Computed values

Calculations on Cr on Si's site in diamond cubic Si (space group Fd-3m) (charge -1, spin 3/2, about C3v symmetry, nucleus: Si with 4 Si at 2.33 to 2.36 Å, 4.01 Å from the atom with the most spin, mean of 3 alike) with r2SCAN on HSE06 geometries yield an integrated spin magnetization in the atom's Voronoi volume of 0.024 electrons.